Simulation summary

Q: What does B3LYP-D4/C-PCM with no outer waters give for the water-solvated [Ca(OH)<sub>2</sub>(H<sub>2</sub>O)<sub>6</sub>] complex (distorted dodecahedral, singlet)?
A: The harmonic frequency of the highest-energy normal mode is 3849 cm-1.

Q: What does CCSD(T)//ωB97X-D3(BJ) give for gaseous SiEt2Cl (name: chlorodiethylsilicon)?
A: The adiabatic electron affinity EA_ad is 1.65 eV.

Task: estimate the DFT-r2SCAN result for Gd,Ce-codoped polar orthorhombic (Pca2_1) Hf<sub>0.5</sub>Zr<sub>0.5</sub>O<sub>2</sub> with Gd on 6.25% and Ce on 3.12% of the cation sites and compensating vacancies on 1.56% of the O sites (σ = 0, Zr<sub>15</sub>Hf<sub>14</sub>Gd<sub>2</sub>CeO<sub>63</sub> SQS (one configuration), homogeneous P reversal through P4_2/nmc) (remark: not checked against measurements).
Answer: ΔE<sub>sw</sub> (switching barrier) 46.9 meV per formula unit, ΔE between final and initial polarization states, E<sub>final</sub> − E<sub>initial</sub>, with dopants kept on their original sites 28.8 meV per formula unit and P<sub>s</sub> = ΔP/2 along the c axis 44.6 μC/cm²

Task: estimate the r²SCAN+rVV10//rev-vdW-DF2 result for cyclo[C(CCH)CCHCHCHCH] adsorbed on Mo(110) precovered with 10.7 O per nm² (surface cell area 1.12 nm²) (remark: the same calculation in rev-vdW-DF2 missed its lab check on clean surfaces; the layer rearranges into a higher form than its reference, and a lower one may exist; the layer has a lower arrangement that the search missed).
Answer: ΔE<sub>f</sub> [CH<sub>4</sub>(g)/H<sub>2</sub>(g) reference] 9.16 eV and change in adsorbate binding energy from the clean surface (positive = weakened, negative = strengthened) 2.00 eV

Q: What does rev-vdW-DF2//r²SCAN+rVV10 give for the reaction O-H* + Hf(NMe2)4 → O-Hf(NMe2)3* + HNMe2 (Hf(NMe2)4 = tetrakis(dimethylamido)hafnium) at a full inhibitor layer of methanesulfonic acid (bound by MeSO3H + OH* → CH3SO3* + H2O; 4.2 per nm²), less one molecule per cell, on a-HfO<sub>2</sub> with a surface OH coverage of 6.7 per nm² (1.19 nm² supercell) (remark: not checked against measurements; an unconfirmed saddle; one patch of a glass that a learned potential made; the reference layer relaxed to a lower form)?
A: The ΔE<sub>TS</sub> (vs. separated reactants) is -0.32 eV, the E<sub>TS</sub> − E<sub>IS</sub>, with the adsorbed state as initial state (IS) is 0.41 eV and the ΔE<sub>TS</sub> = E<sub>TS</sub>(with inhibitor) − E<sub>TS</sub>(without inhibitor), best site on each surface is 1.35 eV.

Q: What does HSE06 + Boltzmann transport with a constant mean free path give for Mo<sub>2</sub>GaC MAX phase (P6<sub>3</sub>/mmc, #194) (DFT-r2SCAN optimised crystal structure) (remark: the same calculation in r2SCAN missed its lab check; the mean Hall coefficient's sign depends on the scattering that is assumed; so anisotropic that a polycrystal's value can lie far from the mean)?
A: The weak-field ordinary Hall coefficient at 295 K with the magnetic field along the a axis is -1.31 ×10⁻¹⁰ m³/C, the low-field ordinary Hall coeff. (295 K, B ∥ c, n-type negative) is 0.039 ×10⁻¹⁰ m³/C and the direction-averaged ordinary low-field Hall coefficient R<sub>H</sub> at 295 K (negative for electrons) is -0.861 ×10⁻¹⁰ m³/C.

Q: What does scalar-relativistic MP2 give for an isolated neutral Ir–Pt atom pair (lowest electronic state found, relative to the separated-atom limit) (remark: not checked against measurements; lacks spin-orbit coupling, which matters here)?
A: The interatomic potential at 1.1 Å is 194.2 eV, the interatomic potential at 1.2 Å is 119.1 eV, the interatomic potential at 1.3 Å is 72.70 eV, the interatomic potential at 1.4 Å is 43.65 eV and the interatomic potential at 1.5 Å is 25.03 eV.

Q: What does HSE06 on r²SCAN geometries give for interstitial H (charge 0; as H on metal; nearest metals Ga at 1.9 Å, In at 2.4 Å, In at 2.5 Å, In at 2.6 Å and Ga at 2.9 Å) in amorphous In-Ga-Zn oxide (In:Ga:Zn = 3:2:1) (remark: not checked against measurements; a learned potential made the glass; this form is never the stable one in HSE06)?
A: The root-mean-square width of the entire electron spin resonance spectrum arising from indium, gallium and hydrogen hyperfine interactions is 29.1 mT, the RMS field spread σ<sub>B</sub> of the whole In, Ga and H EPR hyperfine pattern about its center of gravity (largest single-nucleus contribution excluded) is 22.0 mT and the spin participation ratio (as a fraction of a cell of about 170 atoms) is 0.027.